Computed values

We ran DFT-LDA on SnGe₄ (space group R3m) (at 6 GPa) (remark: doubtful: the average over energy may be far from the value at the Fermi level itself, and can even change the other way) and found that its N(E) within ~0.2 eV of EF is 0.042 states/eV per atom.